GGA-PBEsol predicts that Nb_4/GaN(10-10) (clean surface) (lowest form found, unreacted with the surface) (remark: the same calculation in r2SCAN+rVV10 missed its lab check; rests on an intact structure that is metastable against reacting with the surface; the flat form isn't level) has a splitting energy into 2-atom + 2-atom adsorbed clusters of 1.91 eV.